DFT results

DFT (PBEsol) gives NaLiBe2P2 in P-3m1 an elastic Debye temperature θ_D of 613.9 K. r2SCAN meta-GGA predicts that Al₂SrC₂ in #164 (+2.4% biaxial strain in the (0001) plane) has a lattice parameter a of 3.603 angstrom, a c of 6.532 angstrom, a crystal density of 3.744 g/cm³, an average nearest-neighbor distance of 2.264 angstrom, a shortest Al nearest-neighbour distance of 2.114 angstrom and a longest Al bond length in the first coordination shell of 2.134 angstrom.